Compound; Space group; System; Functional; Remark; Smallest-magnitude principal value of the ⁴⁵Sc hyperfine tensor [MHz]; Eigenvalue of the hyperfine matrix A(⁴⁵Sc) with the middle absolute value [MHz]; Largest-magnitude principal value of the ⁴⁵Sc hyperfine tensor [MHz]; ⁴⁵Sc hyperfine A_iso (core-polarization term) [MHz]
4H-silicon carbide; -; aluminum substitutional on silicon next to a scandium substitutional on silicon (Al_Si–Sc_Si), 4H polytype, charge -1, spin 1/2, on the hexagonal site of Si and the quasi-cubic site of Si, about Cs symmetry, nucleus: Sc with 4 C at 2.09 to 2.17 Å, part of the defect, 2.14 Å from the atom with the most spin; HSE06; transition-metal guests' couplings missed their lab check; 47.3; 49.9; 147; -15.1
monoclinic zirconium dioxide; #14; chlorine substitutional on oxygen next to a scandium substitutional on zirconium (Cl_O–Sc_Zr), charge -1, spin 1/2, on the O site with 3 Zr at a mean 2.09 Å, about C1 symmetry, nucleus: Sc with 6 O at 2.03 to 2.61 Å and 1 Cl at 2.40 Å, part of the defect, 4.63 Å from the atom with the most spin; HSE06; transition-metal guests' couplings missed their lab check; 0.43; 0.52; 0.99; -0.10